Computed values

We ran DFT-PBE on Ba2Cu2Te2Se (R-3m) and found that its V/N is 30.2 Å³ per atom. We ran PBE0 on LiFe2CrO4 (C2) and found that its calculated electronic band gap is 3.83 eV. When Ce2Mn2Cu15 (R-3m) is calculated with DFT-PBE, the largest local moment is 3.21 Bohr magnetons, the spontaneous magnetization is 0.00 T and the magnitude of the spin polarization at the Fermi level is 0.0 %. We ran r2SCAN+rVV10 on CsTlF3 (R-3) and found that its formation energy is -2.48 eV atom⁻¹. We ran DFT-PBE on Ta3ReB4 (Pmm2) and found that its D_calc is 14.56 g/cm^3, its energy above the convex hull of competing phases is 70 meV per atom, its cohesive energy Ec is 7.80 eV atom⁻¹ and its DOS at the Fermi level is 0.36 per eV per atom. We ran DFT (r2SCAN) on AgO (P2_1/c) and found that its shear modulus is 20 GPa and its Young's modulus is 55 GPa. We ran DFT (r2SCAN) on EuGeSi (P-3m1) and found that its largest local moment is 6.77 Bohr magnetons, its spontaneous magnetization is 0.00 T, its magnitude of the spin polarization at the Fermi level is 0.0 % and its lowest energy among non-FM spin configurations, referenced to FM is -17 meV per magnetic atom. We ran r2SCAN+U on Li5Ti3O8 (F222) and found that its formation energy is -2.87 eV atom⁻¹.